Computed values

crystal; space group; case; theory; work function [eV]
MoTi; Cmmm, orthorhombic; (010) face, 13.8 Å thick layer; GGA-PBEsol; 4.8